W on Al's site in Al3Nb [I4/mmm] (the 2b Al site, D022 structure) was studied in RPBE (remark: it's magnetic in only some functionals), where its on-site magnetic moment of the W point defect, component along the net moment of the supercell equals 0.00 Bohr magnetons.